Simulation summary

Q: What does PET-OMat-S (machine-learned potential) give for BaCuSn3 [I4mm]?
A: The shear modulus (Hill average) is 16.51 GPa, the Young's modulus (Hill average) is 44.33 GPa, the elastic constant C11 is 61.27 GPa, the elastic constant C12 is 46.11 GPa, the elastic constant C13 is 34.69 GPa and the elastic constant C33 is 67.95 GPa.